Calculated properties

crystal & symmetry & functional & result \\
\hline
TlScGa$_{2}$O$_{6}$ & Cm & DFT-HSE06 & mean atomic volume 12.5 Å^3/atom \\
Mn2ZnH & I-4m2 & DFT-r2SCAN & theoretical band-gap energy 0.00 eV \\
GaTeCl & Pca2$_{1}$ & an independent-particle absorption spectrum (r2SCAN+D4, shifted to HSE06's gap) & high-frequency dielectric constant ε$_{∞}$ in the independent-particle approximation 5.39; difference in optical absorption threshold between polarizations 0.23 eV; theoretical absorption onset relative to the band gap 0.14 eV \\
BaY$_{2}$Bi$_{4}$Te$_{2}$ & P4mm & r2SCAN, for the best-conducting or the mean polarisation & ħω_p of the lowest plasmon (most conductive polarisation or polarisation average) 13.59 eV \\
matlockite-type BaIF & P4/nmm & DFT-r2SCAN & optical dielectric constant calculated with r2SCAN 3.47 \\
TiRuP$_{2}$ & P$\bar{6}$m2 & DFT-r2SCAN & net spin moment 0.00 μ_B/atom \\
LaSn$_{2}$ & Cmmm & DFT-PBEsol & net spin moment 0.00 μ_B/atom \\
Li$_{7}$B$_{2}$ & P$\bar{3}$m1 & linear response in PBEsol & electron-phonon coupling constant λ 0.40 \\